| formula | space group | theory | nearest-neighbour bond length d(Ir–Ga) [angstrom] | nearest-neighbour bond length d(Ir–Zn) [angstrom] | nearest-neighbour bond length d(Sr–Ir) [angstrom] |
|---|---|---|---|---|---|
| Sr2Ir2Zn3Ga | Cm | r2SCAN meta-GGA | 2.52 | 2.54 | 3.07 |